Calculations on TlCuHfSe3 (space group Cmcm) (temperature: 300) with HSE06 hybrid DFT yield a component of the lattice thermal conductivity tensor along c at 300 K (DFT-HSE06, BTE) of 0.87 W/(m·K).
With HSE06 hybrid DFT, we obtain for cubic Th3P4-type Ti3N4 a net spin moment of 0.00 Bohr magnetons per atom.